HSE06 + Boltzmann transport with a constant mean free path gives Zr5Sb4 (P6_3/mcm) (r2SCAN-relaxed structure) (remark: not checked against measurements) a three-axis-averaged transverse orbital Δρ/ρ(0) at Bℓ = 100 T nm (ℓ the mean free path) of 4.0 %, a three-axis-averaged transverse orbital Δρ/ρ(0) at Bℓ = 1000 T nm (ℓ the mean free path) of 68 %, an orbital Δρ∥/ρ0 averaged over three axes at Bℓ = 100 T·nm of 2.1 % and an orbital Δρ∥/ρ0 averaged over three axes at Bℓ = 1000 T·nm of 26 %. r2SCAN + Boltzmann transport with a constant mean free path predicts that CrB-type SrGe (Cmcm) (r2SCAN structure, axes c < a < b) (remark: not checked against measurements) has a three-axis-averaged transverse orbital Δρ/ρ(0) at Bℓ = 100 T nm (ℓ the mean free path) of 1.1 %, a three-axis-averaged transverse orbital Δρ/ρ(0) at Bℓ = 1000 T nm (ℓ the mean free path) of 52 %, an orbital Δρ∥/ρ0 averaged over three axes at Bℓ = 100 T·nm of 0.30 % and an orbital Δρ∥/ρ0 averaged over three axes at Bℓ = 1000 T·nm of 5.9 %. r2SCAN + Boltzmann transport with a constant mean free path gives Cu5Sn2Te7 (C2) (r2SCAN-relaxed structure, b < c < a) (remark: not checked against measurements; without dispersion, so weakly bound layers or chains may lie too far apart) a three-axis-averaged transverse orbital Δρ/ρ(0) at Bℓ = 100 T nm (ℓ the mean free path) of 2.4 %, a three-axis-averaged transverse orbital Δρ/ρ(0) at Bℓ = 1000 T nm (ℓ the mean free path) of 52 %, an orbital Δρ∥/ρ0 averaged over three axes at Bℓ = 100 T·nm of 1.5 % and an orbital Δρ∥/ρ0 averaged over three axes at Bℓ = 1000 T·nm of 27 %. HSE06 + Boltzmann transport with a constant mean free path predicts that B19 AuCd (structure optimized with r2SCAN, axes chosen so that c > a > b) (remark: not checked against measurements) has a three-axis-averaged transverse orbital Δρ/ρ(0) at Bℓ = 100 T nm (ℓ the mean free path) of 1.5 %, a three-axis-averaged transverse orbital Δρ/ρ(0) at Bℓ = 1000 T nm (ℓ the mean free path) of 31 %, an orbital Δρ∥/ρ0 averaged over three axes at Bℓ = 100 T·nm of 0.50 % and an orbital Δρ∥/ρ0 averaged over three axes at Bℓ = 1000 T·nm of 9.2 %. PBEsol + Boltzmann transport with a constant mean free path predicts that Pt5Se4 (P21/c) (r2SCAN structure, axes b < a < c) (remark: not checked against measurements) has a three-axis-averaged transverse orbital Δρ/ρ(0) at Bℓ = 100 T nm (ℓ the mean free path) of 4.5 %, a three-axis-averaged transverse orbital Δρ/ρ(0) at Bℓ = 1000 T nm (ℓ the mean free path) of 100 %, an orbital Δρ∥/ρ0 averaged over three axes at Bℓ = 100 T·nm of 3.0 % and an orbital Δρ∥/ρ0 averaged over three axes at Bℓ = 1000 T·nm of 50 %. LAK + Boltzmann transport with a constant mean free path predicts that B2 NiAl (r2SCAN-relaxed structure) (remark: not checked against measurements) has a three-axis-averaged transverse orbital Δρ/ρ(0) at Bℓ = 100 T nm (ℓ the mean free path) of 0.50 %, a three-axis-averaged transverse orbital Δρ/ρ(0) at Bℓ = 1000 T nm (ℓ the mean free path) of 12 %, an orbital Δρ∥/ρ0 averaged over three axes at Bℓ = 100 T·nm of 0.11 % and an orbital Δρ∥/ρ0 averaged over three axes at Bℓ = 1000 T·nm of 4.8 %. r2SCAN+SOC + Boltzmann transport with a constant mean free path gives β-IrSn4 (r2SCAN-relaxed structure) (remark: not checked against measurements) a three-axis-averaged transverse orbital Δρ/ρ(0) at Bℓ = 100 T nm (ℓ the mean free path) of 4.3 %, a three-axis-averaged transverse orbital Δρ/ρ(0) at Bℓ = 1000 T nm (ℓ the mean free path) of 90 %, an orbital Δρ∥/ρ0 averaged over three axes at Bℓ = 100 T·nm of 1.8 % and an orbital Δρ∥/ρ0 averaged over three axes at Bℓ = 1000 T·nm of 29 %. LAK + Boltzmann transport with a constant mean free path gives LaMo6S8 (R-3) (r2SCAN structure) (remark: not checked against measurements) a three-axis-averaged transverse orbital Δρ/ρ(0) at Bℓ = 100 T nm (ℓ the mean free path) of 1.3 %, a three-axis-averaged transverse orbital Δρ/ρ(0) at Bℓ = 1000 T nm (ℓ the mean free path) of 34 %, an orbital Δρ∥/ρ0 averaged over three axes at Bℓ = 100 T·nm of 0.55 % and an orbital Δρ∥/ρ0 averaged over three axes at Bℓ = 1000 T·nm of 18 %. r2SCAN+SOC + Boltzmann transport with a constant mean free path predicts that LuNiGe (Pnma) (structure optimized with r2SCAN, axes chosen so that c > a > b) (remark: not checked against measurements) has a three-axis-averaged transverse orbital Δρ/ρ(0) at Bℓ = 100 T nm (ℓ the mean free path) of 2.9 %, a three-axis-averaged transverse orbital Δρ/ρ(0) at Bℓ = 1000 T nm (ℓ the mean free path) of 60 %, an orbital Δρ∥/ρ0 averaged over three axes at Bℓ = 100 T·nm of 1.2 % and an orbital Δρ∥/ρ0 averaged over three axes at Bℓ = 1000 T·nm of 19 %. PBEsol + Boltzmann transport with a constant mean free path gives TiCu2P (I4_1/amd) (r2SCAN-relaxed structure) (remark: not checked against measurements) a three-axis-averaged transverse orbital Δρ/ρ(0) at Bℓ = 100 T nm (ℓ the mean free path) of 4.4 %, a three-axis-averaged transverse orbital Δρ/ρ(0) at Bℓ = 1000 T nm (ℓ the mean free path) of 100 %, an orbital Δρ∥/ρ0 averaged over three axes at Bℓ = 100 T·nm of 1.3 % and an orbital Δρ∥/ρ0 averaged over three axes at Bℓ = 1000 T·nm of 21 %. PBEsol + Boltzmann transport with a constant mean free path predicts that ScNi2 (Fd-3m) (r2SCAN-relaxed structure) (remark: not checked against measurements) has a three-axis-averaged transverse orbital Δρ/ρ(0) at Bℓ = 100 T nm (ℓ the mean free path) of 1.6 %, a three-axis-averaged transverse orbital Δρ/ρ(0) at Bℓ = 1000 T nm (ℓ the mean free path) of 54 %, an orbital Δρ∥/ρ0 averaged over three axes at Bℓ = 100 T·nm of 0.91 % and an orbital Δρ∥/ρ0 averaged over three axes at Bℓ = 1000 T·nm of 18 %. PBEsol + Boltzmann transport with a constant mean free path predicts that rocksalt TiC (r2SCAN-relaxed structure) (remark: not checked against measurements) has a three-axis-averaged transverse orbital Δρ/ρ(0) at Bℓ = 100 T nm (ℓ the mean free path) of 1.3 %, a three-axis-averaged transverse orbital Δρ/ρ(0) at Bℓ = 1000 T nm (ℓ the mean free path) of 55 %, an orbital Δρ∥/ρ0 averaged over three axes at Bℓ = 100 T·nm of 0.14 % and an orbital Δρ∥/ρ0 averaged over three axes at Bℓ = 1000 T·nm of 3.1 %.